Relaxed structures from a DFT study of the gas-phase oxidative addition TaHCp2 + N2H4 → TaH(NH2)2Cp2

They can include metastable forms and fragments. Learned potentials proposed many of the starting structures.

The reactants' complex (10 C, 15 H, 2 N and 1 Ta atoms, triplet), relaxed in ωB97X-D3(BJ):
28
pbc="F F F"
Ta 0.157 0.585 0.05
C 2.28 1.52 0.447
H 2.405 2.336 1.158
C 2.361 0.126 0.744
H 2.56 -0.311 1.722
C 2.175 -0.597 -0.471
H 2.208 -1.68 -0.585
C 1.973 0.353 -1.509
H 1.792 0.122 -2.557
C 2.041 1.661 -0.951
H 1.943 2.597 -1.498
C -1.639 -0.434 1.256
H -1.89 -1.487 1.132
C -2.2 0.639 0.508
H -2.937 0.537 -0.286
C -1.643 1.862 0.97
H -1.887 2.858 0.604
C -0.721 1.547 2.011
H -0.138 2.266 2.586
C -0.718 0.13 2.187
H -0.135 -0.423 2.923
H -0.63 0.287 -1.54
N -0.622 -2.851 -1.383
H -0.008 -2.16 -1.807
H -0.37 -2.878 -0.401
N -1.977 -2.399 -1.454
H -1.991 -1.389 -1.575
H -2.389 -2.817 -2.28

An intermediate (10 C, 15 H, 2 N and 1 Ta atoms, triplet), relaxed in ωB97X-D3(BJ):
28
pbc="F F F"
Ta -0.469 0.095 -0.757
C 0.304 -0.506 1.619
H -0.714 -0.761 1.917
C 1.413 -1.395 1.745
H 1.346 -2.469 1.941
C 2.596 -0.636 1.661
H 3.614 -1.029 1.735
C 2.245 0.731 1.512
H 2.941 1.57 1.433
C 0.838 0.826 1.495
H 0.279 1.76 1.559
C -2.726 0.077 -1.428
H -3.081 -0.653 -2.154
C -2.203 1.372 -1.73
H -2.081 1.79 -2.727
C -1.867 2.018 -0.51
H -1.46 3.022 -0.4
C -2.182 1.116 0.545
H -2.024 1.303 1.607
C -2.72 -0.077 -0.012
H -3.072 -0.945 0.544
H -0.25 0.002 -2.545
N 0.936 -1.689 -1.142
H 1.286 -2.253 -0.37
H 0.984 -2.16 -2.036
N 1.652 -0.439 -1.151
H 2.279 -0.394 -0.331
H 2.138 -0.277 -2.021
